Simulation summary

PbZn$_{3}$SSe$_{3}$ (P3m1, no. 156) by hybrid DFT (HSE06) -> density 5.487 g/cm³, mean distance to the nearest neighbour 2.492 Å, lattice constant a 4.019 Å, lattice constant c 14.55 Å, mean distance from the Zn site to its 4 nearest neighbours 2.457 Å
FrCrF6 (R-3m), spins alternating (10-11) planes by DFT (r2SCAN) -> density 4.475 g/cm³, mean distance to the nearest neighbour 1.951 Å
CoAlGe (I-4m2, no. 119) by DFT (r2SCAN) -> density 6.117 g/cm³, mean distance to the nearest neighbour 2.409 Å
Au$_{5}$In (P-62m, no. 189) by DFT (r2SCAN) (remark: doubtful) -> density 16.82 g/cm³
Mg$_{2}$Zn$_{5}$S$_{5}$Se$_{2}$ (Cm, no. 8) by DFT (r2SCAN) -> density 3.869 g/cm³, mean distance to the nearest neighbour 2.366 Å, lattice constant a 13.00 Å, lattice constant b 3.918 Å, lattice constant c 11.76 Å, β of the conventional cell 96.02 °
Pt3Se4 (C2/m) by DFT (r2SCAN) -> density 10.59 g/cm³, mean distance to the nearest neighbour 2.544 Å, lattice constant a 12.92 Å, lattice constant b 3.915 Å, lattice constant c 6.359 Å, β of the conventional cell 118.6 °
Nb$_{3}$VSe$_{10}$ (Pm, no. 6) by DFT (r2SCAN) -> density 4.736 g/cm³, mean distance to the nearest neighbour 2.417 Å, lattice constant a 6.719 Å, lattice constant b 4.084 Å, lattice constant c 14.31 Å, β of the conventional cell 91.51 °
BaLaMnRuO$_{6}$ (I-4, no. 82) by DFT (r2SCAN) -> density 6.927 g/cm³, mean distance to the nearest neighbour 2.078 Å, lattice constant a 5.529 Å, lattice constant c 8.286 Å, mean distance from the Mn site to its 6 nearest neighbours 2.029 Å
NbZrTi$_{2}$O$_{8}$ (P422, no. 89) by DFT (r2SCAN) -> density 5.440 g/cm³, mean distance to the nearest neighbour 1.921 Å, lattice constant a 5.069 Å, lattice constant c 4.845 Å, mean distance from the Nb site to its 8 nearest neighbours 2.169 Å
Pb$_{4}$Mg$_{2}$Se$_{5}$Te (P-3m1, no. 164) by DFT (r2SCAN) -> density 7.060 g/cm³, mean distance to the nearest neighbour 2.981 Å, lattice constant a 4.247 Å, lattice constant c 21.08 Å, mean distance from the Mg site to its 6 nearest neighbours 2.914 Å
GeO$_{2}$ (P6$_{3}$/mmc, no. 194) by DFT (r2SCAN) -> density 2.789 g/cm³, mean distance to the nearest neighbour 1.716 Å, lattice constant a 5.606 Å, lattice constant c 9.157 Å, mean distance from the Ge site to its 4 nearest neighbours 1.717 Å [measured: GeO2 (amorphous): density = 3600 kg/m³]
Nb$_{2}$MoAl$_{7}$Co (Cm, no. 8) by DFT (r2SCAN) -> density 5.296 g/cm³, mean distance to the nearest neighbour 2.630 Å, lattice constant a 9.275 Å, lattice constant b 3.702 Å, lattice constant c 9.979 Å, β of the conventional cell 104.2 °
Mn$_{3}$As$_{2}$O$_{8}$ (P-1, no. 2) by hybrid DFT (HSE06) (remark: not the ground state) -> density 4.255 g/cm³, mean distance to the nearest neighbour 1.775 Å, lattice constant a 5.423 Å, lattice constant b 5.341 Å, lattice constant c 6.790 Å, mean distance from the Mn site to its 4 nearest neighbours 2.119 Å
NbSi7C8 (P3m1) by DFT (r2SCAN) -> density 3.705 g/cm³, mean distance to the nearest neighbour 1.901 Å, lattice constant a 3.105 Å, lattice constant c 20.70 Å, mean distance from the Nb site to its 4 nearest neighbours 2.071 Å
C$_{18}$H$_{10}$Br$_{2}$N$_{2}$ (P2$_{1}$/c, no. 14) by HSE06+D3 -> density 1.961 g/cm³, mean distance to the nearest neighbour 1.218 Å, lattice constant a 15.04 Å, lattice constant b 5.868 Å, β of the conventional cell 100.2 °, mean distance from the Br site to its first shell of neighbours 1.888 Å
Ag$_{5}$Si (P-62m, no. 189) by DFT (r2SCAN) -> density 9.331 g/cm³, mean distance to the nearest neighbour 2.838 Å, lattice constant a 4.995 Å, lattice constant c 4.673 Å, mean distance from the Ag site to its 12 nearest neighbours 2.879 Å
HgBe4S2Te3 (R3m) by DFT (r2SCAN) -> density 5.293 g/cm³, mean distance to the nearest neighbour 2.296 Å, lattice constant a 3.896 Å, lattice constant c 48.94 Å, mean distance from the Be site to its 4 nearest neighbours 2.344 Å
Cu$_{2}$Nb$_{2}$SeS$_{5}$ (Cm, no. 8) by DFT (r2SCAN) -> density 5.426 g/cm³, mean distance to the nearest neighbour 2.408 Å, lattice constant a 12.59 Å, lattice constant b 3.433 Å, lattice constant c 7.822 Å, β of the conventional cell 90.16 °
MnNi6 (C2/m) by DFT (PBEsol) -> density 9.135 g/cm³, mean distance to the nearest neighbour 2.433 Å, lattice constant a 10.70 Å, lattice constant b 2.468 Å, lattice constant c 6.032 Å, β of the conventional cell 111.7 °
Cs$_{3}$ScF$_{6}$ (Fm-3m, no. 225) by DFT (PBEsol) -> density 4.225 g/cm³, mean distance to the nearest neighbour 2.367 Å, lattice constant a 9.571 Å, mean distance from the Sc site to its 6 nearest neighbours 2.013 Å
MnSn (C2/m) by DFT (r2SCAN) -> density 7.240 g/cm³, mean distance to the nearest neighbour 2.756 Å, lattice constant a 13.19 Å, lattice constant b 4.477 Å, lattice constant c 5.579 Å, β of the conventional cell 104.7 °
NbPtS$_{2}$TeSe (P1, no. 1), ordered, space group P1, 60% unlike pairs by r2SCAN+D3(BJ) -> density 7.082 g/cm³, mean distance to the nearest neighbour 2.456 Å, lattice constant a 6.941 Å, lattice constant b 6.966 Å, lattice constant c 7.118 Å
YPO$_{4}$ (I4$_{1}$/amd, no. 141) by DFT (PBEsol) -> density 4.979 g/cm³, mean distance to the nearest neighbour 2.088 Å, lattice constant a 5.080 Å, lattice constant c 9.506 Å, mean distance from the P site to its 8 nearest neighbours 2.053 Å [measured: density = 4.277 g/cm³ (xenotime, X-ray density), a = 6.89, c = 6.04 Å (xenotime, natural mineral)]
YCrGa$_{5}$ (P4/mmm, no. 123), (100)-layered antiferromagnetic order by DFT (PBEsol) -> density 6.590 g/cm³, mean distance to the nearest neighbour 2.640 Å